{"formula": "Ge4SSe2Te", "sg": "Pm", "case": "-0.75% uniaxial strain along [010]", "xc": "B3PW91", "calculated energy band gap [eV]": 1.49}
{"formula": "cubic ZrCoBi", "sg": "F-43m", "case": "uniaxial [001] strain of -1.5%, laterally clamped", "xc": "r²SCAN", "total energy per atom referenced to zero strain [meV per atom]": 3.844, "longitudinal stress in uniaxial tension (+) or compression (−) [GPa]": -4.150}
{"formula": "TiB", "sg": "Pnma", "case": "+2.25% shear strain between [001] and [010]", "lab value": "unstrained TiB (Pnma): band gap 0 eV (a metal, no gap)", "xc": "revTPSS", "calculated energy band gap [eV]": 0.00}
{"formula": "tetragonal Sr2TiNbO6", "sg": "P4/mmm", "xc": "PBE", "atomic volume [A^3/atom]": 12.8}
{"formula": "Hf2GeO6", "sg": "Immm", "xc": "PBEsol", "remark": "without LO-TO splitting", "highest optical phonon frequency at Γ [cm-1]": 667}
{"formula": "tetragonal BFN (Ba2FeNbO6)", "sg": "P4/mmm", "case": "Amm2 starting geometry", "xc": "r²SCAN", "density of electronic states g(E) within roughly 0.2 eV on either side of the Fermi level [states/eV per atom]": 0.141, "spin polarisation near the Fermi level [%]": -52.18, "maximum atom-resolved spin moment [Bohr magnetons]": 3.801, "E − E(P4/mmm) [meV per atom]": 0.00}
{"formula": "rhombohedral In5Ga2PAs6", "sg": "R3m", "case": "under biaxial strain of -0.75% in the (0001) plane", "xc": "GFN1-xTB (tight binding)", "atomic volume [A^3/atom]": 25.9}
{"formula": "zinc-blende aluminium phosphide", "xc": "PBE", "atomic volume [A^3/atom]": 20.9}